{"formula": "Cu₅Ni₅La₂", "sg": "Pmmm", "xc": "PBE", "magnetic moment [Bohr magnetons per atom]": 0.0}